Simulation summary

Compound, Symmetry, System, Functional, Remark, Calculated gap between the highest occupied and lowest unoccupied levels [eV]
Bi8Se3, C2/m, "chlorine substituting for selenium (6-fold site), 1/9 substitution", rVV10, -, 0.000
InAl5Sb6, Pm, "neutral Sb-on-Al antisite (site 5 of 5), 24-atom cell", HSE06, -, 0.000
BaAg2GeSSe3, P1, "neutral silver vacancy (site 1 of 2), supercell size: 32 atoms", HSE06, -, 0.000
Pb3Cd2S5, C2/m, "neutral S vacancy (site 2 of 3), 30-atom cell", TPSSh, -, 0.749
MoOCl4, I4, "fluorine substituting for oxygen, 1/4 substitution", HSE06+D3(BJ), doubtful: the cell's symmetry or starting geometry may have kept it from a lower structure, 0.000
ordered Sn0.25Ge0.625Si0.125, Pmm2, "arsenic substituting for silicon, 1/4 substitution", PBEsol, -, 0.000
Ta3Al2C, P4132, "zinc substituting for aluminum, 1/8 substitution", SCAN, -, 0.000
ordered In0.5Al0.5P0.5Sb0.5, R3m, "magnesium substituting for indium (next to 4 Sb), 1/8 substitution", HSE06, -, 0.000
Sn3Si13, Cm, "neutral Sn vacancy (site 1 of 3), 32-atom cell", r2SCAN, -, 0.000
BaGeOsO6, P312, -, HSE06, -, 1.430
Mg2SiO4, P-3m1, "ruthenium substituting for magnesium (site 1 of 2), 1/8 substitution", r²SCAN+SOC, -, 1.663
ZrS3, P21/m, "Ga substituting for S (site 2 of 3), 1 in 36", GFN1-xTB (tight binding), doubtful: it relaxed to a cell whose proportions differ from the given one's by over 8%, 0.000